We ran r2SCAN+rVV10 on AlMe2Cl on clean Ru(0001) (coverage 0.99 per nm², reacted: split into AlCH3 (on Ru), CH3 (on Ru) and Cl (on Ru), 1 Al-C and 1 Al-Cl bonds opened) (remark: this method missed its lab check; counts from the monomer, though the vapour can be largely dimers; other products may be lower) and found that its energy of reactive adsorption from the gas phase, negative for exothermic adsorption is -3.21 eV.

When a Ga atom (neighbours O at 1.82, 1.83, 1.89 and 1.89 Å; nearest metal Zn at 2.89 Å) in a-InGaZnO (In:Ga:Zn = 1:3:6) (quenched structure 1, no defects) is calculated with r2SCAN (remark: not checked against measurements; a learned potential made the glass), the Ga 1s XPS binding energy shift (initial-state approximation) referenced to the mean of all Ga sites in the defect-free film is -0.01 eV.

When the reaction CHNH2* → CHNH* + H* on Si-terminated NiSi2(111) is calculated with rev-vdW-DF2 (remark: this method missed its lab check), the activation barrier relative to the adsorbed reactant is 0.75 eV.

We ran PBEsol ΔSCF on r2SCAN geometries on a defect pair of Zr incorporated on the Si sublattice and an O monovacancy (Zr(Si)–V(O)) in low quartz (silicon dioxide) (charge 0, atom: Si with 3 O at 1.65 to 1.66 Å, 1.5 Å from the defect) (remark: such values missed their lab check; the frozen core may make Si's shifts 10 to 20% too large) and found that its Si 2p XPS chemical shift relative to the defect-free host is -1.49 eV.

When Ag at the Σ27 (115)[1-10] symmetric tilt grain boundary in fcc Cu (areal solute density 1.0 atoms/nm²) is calculated with PBEsol (remark: the same calculation in r2SCAN missed its lab check; may depend on the cell's size), the impurity segregation energy at its preferred segregation site, relative to its preferred site in bulk copper (negative if bound) is -0.48 eV.

We ran HSE06 on r2SCAN geometries on an O atom (bonded to 1 In and 2 Ga at 1.83 to 2.30 Å) in amorphous In-Ga-Zn oxide (In:Ga:Zn = 1:3:2) (defect-free, quenched sample 3) (remark: such values missed their lab check; a learned potential made the glass) and found that its ¹⁷O quadrupole coupling constant (C_Q) is -2.87 MHz.

When one W atom on free-standing pristine hexagonal bilayer SiO2 is calculated with rev-vdW-DF2 on r2SCAN+rVV10 geometries (remark: not checked against measurements; the top is a crossing of two electronic states; a lower site may be missing; a trap on the path costs more to leave; assumes that the spin changes freely), the permeation barrier across the sheet, referenced to the landing site is 1.09 eV.

We ran optB88-vdW//rev-vdW-DF2 on CoH* → Co* + H* on Si-terminated CoSi₂(111) (remark: this method puts whole depositions too far uphill) and found that its reaction energy with each species adsorbed separately is -0.17 eV.

We ran harmonic transition-state theory on rev-vdW-DF2 on the elementary step CH₃NCCH₂* → CH₃N* + CH₂C* on the Ru/Si-terminated (110) surface of RuSi in the CsCl structure type (remark: this method missed its lab check on barriers) and found that its log10(kf/s⁻¹) at 200 °C is 4.2, its log10(kf/s⁻¹) at 300 °C is 5.9, its log10(kf/s⁻¹) at 400 °C is 7.1, its base-10 logarithm of the per-site reverse rate constant in s⁻¹ at 300 °C and unit coverages is 1.0 and its log10 of the reactive uptake coefficient per gas-surface collision at T = 300 °C is 0.0.

We ran DD-r2SCAN on a Si monovacancy (V(Si)) in β-silicon nitride (lowest-energy structure taken separately for each charge) (remark: not checked against measurements) and found that its lowest principal elastic dipole moment at charge -2 and EF = Ev (positive sign: defect expands the lattice) is -10.7 eV, its P2 (principal elastic dipole components ordered P1 ≤ P2 ≤ P3, positive = expansive), q = -2, EF = E_VBM is 0.7 eV and its P1 in the -2 charge state for EF = Ev (elastic dipole principal values ordered P1 ≥ P2 ≥ P3, positive for dilatation of the crystal) is 4.8 eV.

We ran r2SCAN-D4//PBE0-D3(BJ) on the gas-phase reaction CoCp(CO)(OH2) → CoCp(OH2) + CO (remark: this method missed its lab check; a ground state's spin is unsure) and found that its bond-breaking enthalpy at 298 K is 188.7 kJ mol⁻¹.

We ran r2SCAN+rVV10//rev-vdW-DF2 on the reaction Al(CH3CH(CH2)CH3)3* → Al(CH3CH(CH2)CH3)2* + CH3CH(CH2)CH3* on Al-terminated γ-TiAl(110) (remark: this method puts whole depositions too far uphill; the slab's lower magnetic state isn't used) and found that its reaction energy with each species adsorbed separately is -0.27 eV.

When the aqueous cleavage of the Si-C bond of SiF3-CH(SiH3)2 (a cluster model of SiC or SiCO) by HF (3 further explicit waters, etchant at 1 mol/L, associative path) is calculated with PBE0-D3(BJ)/SMD//B3LYP-D4 (remark: this method missed its lab check; the change with temperature is unreliable), the log10 k (Eyring, per bond, k in s⁻¹, 80 °C, 1 M etchant) is -10.6.

We ran HSE06 on WS₂ (2H, freestanding monolayer, 2% biaxial compression) with S in place of one W atom (remark: such sites, shapes and spins missed their lab check) and found that its total spin magnetization for charge state +1 is 1 μ_B, its total spin magnetization for charge state 0 is 0.0 μ_B, its total spin magnetization for charge state -1 is 1 μ_B and its total spin magnetization for charge state -2 is 0.0 μ_B.

When Zr(NEtMe)4 adsorbed on 4H-SiC(0001), with one OH on each top Si atom (non-dissociative adsorption, θ = 0.56 nm⁻²) is calculated with HSE06-D3//r2SCAN+rVV10 (remark: not checked against measurements; an idealized termination), the energy of adsorption, negative when adsorption is favorable is -0.82 eV.

We ran r2SCAN on Al interstitial in a-SiOCN with 11% H (charge q = 0, average of all cells) (remark: the glass is a bond-switching model) and found that its QTAIM charge of Al at the transition state of migration is 1.20 e, its net spin moment at the migration saddle point is 1 μ_B, its nearest-neighbor distance of Al at the transition state of migration is 1.94 Å and its deformation energy of the glass at the diffusion transition state is 4.32 eV.

When an O atom (bonded to 2 In and 2 Zn at 1.98 to 2.21 Å) in amorphous In-Ga-Zn oxide (In:Ga:Zn = 1:1:2) (defect-free, quenched sample 3) is calculated with LAK on r2SCAN geometries (remark: such values missed their lab check; a learned potential made the glass), the ¹⁷O quadrupole coupling constant (C_Q) is 2.12 MHz.

When a Ru atom (bonded to 7 C, and to 3 Rh of the surface) of intact adsorbed Ru(EtCp)2 on bare Rh(111) (coverage 1.01 per nm²) is calculated with PBEsol ΔSCF on r2SCAN+rVV10 geometries (remark: its lab check passed, but had no case like this; partly dissociated, with a bond stretched by over 18%; its calibration, in a metal, may not carry over; less sure for a transition metal in a compound), the Fermi-referenced Ru 3d5/2 XPS binding energy calibrated to a single measured peak is 279.86 eV.

When an O atom (bonded to 1 Si at 1.59 Å and 1 Al at 1.74 Å with an angle of 117°; 5.3 Å into the amorphous Al2SiO5 from the interface at the N face (000-1) of GaN) in a stack of Al₂SiO₅/GaN(0001) stack is calculated with HSE06 ΔSCF (remark: atoms' shifts narrowly missed their lab check; one small model of the interface), the O 1s chemical shift from the average binding energy in the bulk-like region of the amorphous Al₂SiO₅ is -0.94 eV.

We ran LDA on Ga₀.₇₅Sc₀.₂₅N (wurtzite), O content 12.5% of anion sites, compensating cation vacancies 4.17% of cation sites (zero pressure, one Ga₃₄Sc₁₂N₄₂O₆ SQS, single-domain state) (remark: the same calculation in r2SCAN+rVV10 missed its lab check) and found that its d33 is 9.9 pm/V, its d31 is -3.7 pm/V, its d15 is -3.5 pm/V and its d33,f of a substrate-clamped film along the c axis is 6.54 pm/V.

We ran LAK on bcc molybdenum (remark: not checked against measurements) and found that its specific Sharvin conductance, (001) plane is 1.20 ×10¹⁵ S/m², its specific Sharvin conductance, (110) plane is 1.11 ×10¹⁵ S/m², its specific Sharvin conductance, (111) plane is 1.16 ×10¹⁵ S/m² and its average Sharvin conductance per unit area over all plane orientations is 1.16 ×10¹⁵ S/m².

We ran r2SCAN on O in an interstitial position (Oᵢ) in scandium monosilicide [Cmcm] and found that its relaxation volume in a 192-site supercell is 6.3 Å³, its shortest defect–Sc distance is 2.11 Å and its net atomic charge of the O defect atom from Bader analysis is -1.39 e.

We ran scalar-relativistic PBE0 on an isolated pair of neutral Li and Hg atoms (lowest electronic state found, head-on collision, by centre-of-mass energy) (remark: not checked against measurements) and found that its classical turning point at 1 eV is 2.002 Å, its classical turning point at 3 eV is 1.715 Å, its classical turning point at 10 eV is 1.361 Å, its classical turning point at 30 eV is 1.065 Å, its classical turning point at 100 eV is 0.780 Å and its classical turning point at 300 eV is 0.554 Å.

When zinc blende GaN with Mg on 8.33% of the cation sites and Hf on 8.33% of the cation sites (stress-free, one quasi-random Ga40Mg4Hf4N48 cell) is calculated with HSE06 on r2SCAN+rVV10 geometries (remark: not checked against measurements), the ΔE relative to wurtzite is 23.2 meV per formula unit.

When SiHCl₃ adsorbed on freestanding graphene (non-dissociative adsorption, θ = 0.77 nm⁻²) is calculated with r2SCAN+rVV10 in VASP (remark: not checked against measurements), the energy of adsorption, negative when adsorption is favorable is -0.38 eV.

When H interstitial near the interfaces of HfO₂ on SiO₂ on Si(110) (1.7 Å into the amorphous SiO2 from interface 4, the lower (110) face of Si against SiO2, bonded to 1 O at charge +1, bonded to 2 Hf at charge -1, Fermi level at the VBM of Si, against H2 molecules) is calculated with HSE06 (remark: one site in one model; not checked against measurements), the ΔHf (q = +1) is 0.39 eV.

We ran PBEsol (partly with r2SCAN force constants) + T-matrix and Boltzmann transport on F incorporated on the N sublattice (F(N)) in wurtzite gallium(III) nitride [P6₃mc] (direction-averaged, neutral vacancy-interstitial-type complex with fluorine off-center) (remark: the same calculation in r2SCAN missed its lab check) and found that its defect concentration at which κ_latt(300 K) is 10% below its defect-free value is 2.4e+18 cm^-3 and its defect concentration at which κ_latt(300 K) is 50% below its defect-free value is 4e+19 cm^-3.

We ran CCSD(T)//ωB97X-D3(BJ) on the gas-phase dissociative electron attachment e⁻ + dioxane → C4H7O2⁻ (SMILES [CH]1COCCO1) + H (parent molecule: 1,4-dioxane) (remark: not checked against measurements) and found that its 0 K thermochemical threshold energy is 3.75 eV.

When N in an interstitial position (Nᵢ) in diamond cubic silicon (charge +1, C2v symmetry, local vibrational mode: the 2nd highest of 2) is calculated with r2SCAN, the harmonic frequency is 811 cm-1, the harmonic vibrational frequency (64-site supercell, single k-point) is 820 cm-1 and the localised-mode wavenumber in the harmonic approximation for ¹⁵N rather than ¹⁴N on the defect's N site is 789 cm-1.

When an isolated system of one neutral sodium atom and one neutral sulfur atom (pair potential normalized to the Coulomb repulsion of the bare nuclei, lowest electronic state obtained) is calculated with scalar-relativistic r2SCAN (remark: not checked against measurements), the ratio of the interatomic potential to the unscreened nuclear Coulomb repulsion at 0.9 Å is 0.0223, the ratio of the interatomic potential to the unscreened nuclear Coulomb repulsion at 1 Å is 0.0163, the ratio of the interatomic potential to the unscreened nuclear Coulomb repulsion at 1.1 Å is 0.0123, the ratio of the interatomic potential to the unscreened nuclear Coulomb repulsion at 1.2 Å is 0.00933, the ratio of the interatomic potential to the unscreened nuclear Coulomb repulsion at 1.3 Å is 0.00706 and the ratio of the interatomic potential to the unscreened nuclear Coulomb repulsion at 1.4 Å is 0.00517.

When randomly placed H atoms on N sites in HfN [Fm-3m] (2.9 per 100 lattice sites, or 6% of the N sites) is calculated with LDA on PBEsol geometries, the N(EF) is 0.31 states/(eV atom).

When the I1 stacking fault on (0001) in zirconium [P6₃/mmc] (biaxially compressed by 2% in the plane) is calculated with RPBE on r2SCAN geometries (remark: not checked against measurements), the planar fault energy is 149 mJ/m².